Simulation summary

[MACE-MPA-0 (machine-learned potential)] Ga2 Ir1 Ru1 (#225): GH = 91.24 GPa, Young's modulus (Voigt–Reuss–Hill average) = 241.4 GPa, elastic stiffness constant C11 = 359.2 GPa, elastic stiffness constant C12 = 161.4 GPa, elastic stiffness constant C44 = 86.46 GPa, ν_VRH = 0.323